DFT-LDA gives O_{Cl} in vacancy-ordered double perovskite TiCs2Cl6 (1/24 substitution) (remark: doubtful: the cell isn't fully relaxed) a net spin moment of the cell of 0.000 μB and a largest spin moment on one atom of 0.000 μB. GGA-PBEsol predicts that In_{P}^0 (site 6 of 8) in ordered In0.375Al0.625P [Cm] (32-atom simulation cell) (remark: doubtful) has a net spin moment of the cell of 0.222 μB and a largest spin moment on one atom of 0.018 μB. GGA-PBE gives Ti_{Sc} in thortveitite (Sc2Si2O7) (1/10 substitution) a net spin moment of the cell of 1 μB and a largest spin moment on one atom of 0.692 μB. r2SCAN meta-GGA predicts that S substituting for N (site 4 of 4) in alpha-Si3N4 [P31c] (1 in 16) has a net spin moment of the cell of 0.999 μB and a largest spin moment on one atom of 0.051 μB. DFT-LDA gives Al substituting for Si in VSiC2 [P3m1] (1 in 9) (remark: doubtful) a net spin moment of the cell of 3.987 μB. GGA-PBEsol gives Sb substituting for Pb in PbF2 [Fm-3m] (1 in 8) a net spin moment of the cell of 1 μB and a largest spin moment on one atom of 0.306 μB. GGA-PBEsol gives Sr_{La} in perovskite RhLaO3 (dopant: Sr, 25%) (remark: doubtful) a net spin moment of the cell of 0.173 μB and a largest spin moment on one atom of 0.027 μB. PBE0@PBE predicts that C_{N} (site 2 of 4) in Si2GeN4 [P21/m] (1/16 substitution) (remark: doubtful) has a net spin moment of the cell of 1 μB. PBEsol+D3(BJ) gives C_{N} (site 1 of 2) in beta-Ge3N4 (dopant: C, 12.5%) a net spin moment of the cell of 1 μB and a largest spin moment on one atom of 0.369 μB. GGA-PBE predicts that Ti_{Al} in AlInSc2O6 [R3] (1/4 substitution) has a net spin moment of the cell of 0.926 μB and a largest spin moment on one atom of 0.755 μB. RPBE predicts that V_{K}^0 in FeKSe2 [C2/c] (32-atom simulation cell) (remark: doubtful) has a net spin moment of the cell of 0.092 μB and a largest spin moment on one atom of 3.119 μB. r²SCAN+rVV10 gives V_{Na}^0 (site 4 of 7) in Al3Na7O8 [P-1] (36-atom simulation cell) a net spin moment of the cell of 1 μB and a largest spin moment on one atom of 0.232 μB. HSE06 hybrid DFT gives As substituting for Se (site 1 of 3) in HfZrSSe3 [P3m1] (1 in 12) (remark: doubtful) a net spin moment of the cell of 0.000 μB and a largest spin moment on one atom of 0.000 μB. HSE06 hybrid DFT gives Se_{Cl} in HfCs2Cl6 [Fm-3m] (1/24 substitution) a net spin moment of the cell of 1 μB and a largest spin moment on one atom of 0.518 μB. rev-vdW-DF2 predicts that In_{Mo} (next to 6 Te) in ordered MoS0.5Te1.5 [P-3m1] (1/12 substitution) (remark: doubtful) has a net spin moment of the cell of 0.358 μB and a largest spin moment on one atom of 0.076 μB. PBE+D4 gives Na substituting for Ca in CaF2 [Fm-3m] (1 in 8) a net spin moment of the cell of 0.928 μB and a largest spin moment on one atom of 0.078 μB.